- alpha-gallium nitride, Ga-site B paired with a Be interstitial defect, charge +2, Cs symmetry, local vibrational mode: the 3rd highest of 13: r²SCAN harmonic wavenumber ν̃ 827 1/cm, harmonic wavenumber ν̃ after ¹¹B → ¹⁰B isotope substitution of the defect boron atom 849 1/cm
- cyclo[CCHCH₂CH₂CHCHCHCH]* on Al/Cu-terminated θ CuAl₂ (101): optB88-vdW//rev-vdW-DF2 (remark: the same calculation in rev-vdW-DF2 missed its lab check) E_form using CH₄ gas and H₂ gas as references 8.33 eV
- isolated Cu adatom on Al(111) with 25% Ru in the top layer: r2SCAN+rVV10 (remark: the adatom is metastable, as it's lower once it enters or rearranges the surface; the adatom is partly embedded, or the surface buckles under it; the added element's arrangement is assumed) energy change for site exchange with a surface atom -0.079 eV
- amorphous indium-zinc oxide (2:1 In:Zn), O atom (bonded to 2 In and 2 Zn at 1.93 to 2.42 Å), defect-free, melt-quenched sample 6: HSE06 on r2SCAN geometries (remark: such values missed their lab check; a learned potential made the glass) ¹⁷O QCC (C_Q) 6.02 MHz
- oxygen interstitial defect in amorphous In-Ga-Zn oxide of metal composition In:Ga:Zn = 1:4:1: HSE06 (remark: a learned potential made the glass; not checked against measurements; it may sooner change its charge at some sites; a lower hop is often missed) standard deviation over sites of the lowest single-hop barrier (charge -2, the spare oxide ion moves on) 0.33 eV
- cubic indium oxide, O-site Br, total spin moment of 1 μB in the +2 charge state and 0 μB in the +1 charge state: HISS + one-dimensional multiphonon theory with HSE06 coupling (remark: other routes probably dominate; such values missed their lab check badly, and real capture can be far faster) electron trapping cross-section at 300 K, direct multiphonon mechanism, trap charge +2 before capture 2.7e-18 cm²
- cubic Al₈SbAs₇ (F4̄3m, cubic), Al-site Ti, site 16e of an ordered alloy, 4 As neighbours, ⟨d⟩ = 2.48 Å: DD-RSH-CAM (remark: this method missed its lab check) lowest charge state that is stable -1 e
- orthorhombic hafnium oxide (HfO₂) (Pca2₁, orthorhombic), O-site N, 3-coordinate O site, mean O–Hf bond length 2.10 Å, spin-only moments 0 μB (charge +3) and 1 μB (charge +2): HISS (remark: it has rearranged away from the named sites; a lower electronic state was found; such values missed their lab check) vertical emission energy for radiative capture of an electron by the defect in charge state +3 0.66 eV, Franck-Condon photoionization energy for hole release from charge +3 6.31 eV
- amorphous indium-zinc oxide (1:3 In:Zn), O atom (of a hydroxyl; neighbours Zn at 2.07 Å (which has 4 O), In at 2.22 Å (6 O), In at 2.35 Å (6 O); H at 0.974 Å; 0.97 Å from the defect) at interstitial H (charge +1; as a hydroxyl; nearest metals Zn at 2.4 Å, In at 2.5 Å, Zn at 2.5 Å, In at 2.6 Å and Zn at 3.0 Å), broadening = 1 eV, energy calibrated to expt. ZnO peak: r2SCAN with a full core hole (remark: such values missed their lab check; a learned potential made the glass) E_onset (O K-edge, σ = 0.25 Mb) 533.49 eV, O K-edge XAS intensity-weighted average energy (IWAE, 528–548 eV) 539.02 eV, O K-edge XAS peak position (1st of 3 peaks) 535.5 eV, O K-edge NEXAFS peak energy (2nd peak out of 3) 538.7 eV, O K-edge XANES peak position (peak 3 of 3) 544.1 eV
- cubic zinc sulfide, S-site N, total spin moment of 1 μB in the 0 charge state and 0 μB in the -1 charge state: HISS + one-dimensional multiphonon theory with HSE06 coupling (remark: one vibration describes it poorly; other routes probably dominate; such values missed their lab check badly, and real capture can be far faster) electron trapping cross-section at 300 K, direct multiphonon mechanism, trap charge 0 before capture 1.3e-24 cm²
- cleavage of Al(CH₃)₂ClI* into Al(CH₃)₂I* + Cl* on a D0₂₃ ZrAl₃(110) slab terminated by Al: harmonic transition-state theory on RPBE//rev-vdW-DF2 log10 kf(200 °C) in s⁻¹ 6.4, log10 kf(300 °C) in s⁻¹ 7.5, log10 kf(400 °C) in s⁻¹ 8.3, log10 of the reverse reaction rate per site in s⁻¹ at unit coverages and 300 °C 7.6
- β-Ga2O3 (C2/m), Ca on Ga's site next to Sn on Ga's site, charge +1, spin 1/2, on the Ga site with 6 O at a mean 2.00 Å and the Ga site with 6 O at a mean 2.00 Å, about C1 symmetry, nucleus: Ca with 6 O at 2.12 to 2.32 Å, part of the defect, 2.3 Å from the atom with the most spin: HSE06 (remark: the isotropic part lacks core polarization) ⁴³Ca hyperfine tensor eigenvalue of smallest absolute value 1.05 MHz, ⁴³Ca hyperfine tensor eigenvalue of intermediate absolute value 2.58 MHz, principal ⁴³Ca hyperfine coupling largest in magnitude 2.64 MHz
- amorphous In-Ga-Zn-O (In:Ga:Zn = 1:3:6), Zn atom (bonded to 3 O; to 4 O without the defect; 2.88 Å from the defect) at an O vacancy holding one H (charge -1; as H on metal; the missing O was bonded to 1 Ga and 3 Zn; nearest metals Zn at 1.5 Å, Ga at 1.7 Å, Zn at 2.0 Å, Zn at 2.3 Å and Ga at 3.4 Å): HSE06 on r2SCAN geometries (remark: such values missed their lab check; a learned potential made the glass; metals trap two of the electrons, and in HSE06 such forms are almost never as stable as charge +1) ⁶⁷Zn quadrupole coupling constant (C_Q) 48.1 MHz
- bare (101̄0) surface of wurtzite ZnO, etch step (*Br)2(*O)2(*OH)Zn → the surface without it + ZnBr2(g) (ZnBr2 leaving; once the site has reacted with 2 HBr), 1.34 nm² surface cell: RPBE//r2SCAN+rVV10 (remark: not checked against measurements; it's only for a move to another site; the saddle may be that of another motion) activation energy Ea 1.12 eV, reverse barrier from the adsorbed products 1.25 eV, max_(i<j) (Ej − Ei) along the reaction path, including desorption 1.46 eV
- intermediate IM2 in the attack of H₃PO₄ on Si(OH)₃-OSi(OH)₃ (a molecular model of SiO₂) leading to Si–O cleavage in water, 1 further explicit water, etchant at 1 mol/L, associative path; at this point: adduct: ωB97M-V/SMD//B3LYP-D4 Si-O Wiberg bond order (bond to the leaving group) 0.36, IAO atomic charge at the Si centre 1.89 e, IAO-derived partial atomic charge on the O being displaced -0.85 e
- Al(CH₃)Cl₂ on Al-terminated Ni₂Al₃(101̄1): detailed balance with unit sticking on optB88-vdW//rev-vdW-DF2 (remark: the same calculation in rev-vdW-DF2 missed its lab check on binding energies) log10 of the desorption rate constant in s⁻¹ at 200 °C -8.3, log10 of the desorption rate constant in s⁻¹ at 300 °C -3.9, log10 of the desorption rate constant in s⁻¹ at 400 °C -0.9